DFT (r2SCAN) predicts that the Si_Ga-Hᵢ complex in β-gallium oxide (space group C2/m) (charge 0, at a 4-fold site of Ga, C1 symmetry, atom: the defect's H, with 1 Si and 1 Ga as neighbours) has an Einstein wavenumber ν̃_E in the stiffest direction with the remaining atoms held fixed of 1901 cm^-1, an Einstein wavenumber along the intermediate principal axis (all other atoms fixed) of 1611 cm^-1 and a lowest principal Einstein frequency of the atom with the rest of the lattice held fixed of 1168 cm^-1. ωB97M-V without VV10//ωB97X-D3(BJ) gives gaseous SnMe3(NH2) (name: amidotrimethyltin) (remark: not checked against measurements) an electronic contribution to the mean static polarizability of 13.2 Å³. r2SCAN with HSE06 band edges gives W on Zn's site in zinc-blende ZnSe (space group F-43m) (remark: a further charge may be stable) a maximum stable charge state, q_max of 2 e and a lowest stable defect charge state of 0.00 e. LC-ωPBE-D3(BJ)/SMD//B3LYP-D4 with no outer waters and a literature proton hydration energy gives the aqueous half-reaction [Ir(NH3)5(H2O)]⁴⁺ + e⁻ ⇌ [Ir(NH3)5(H2O)]³⁺ (remark: the same calculation in ωB97M-V/SMD missed its lab check; the method's mean absolute error on like measurements is 0.44 V) an E° vs SHE of 2.81 V.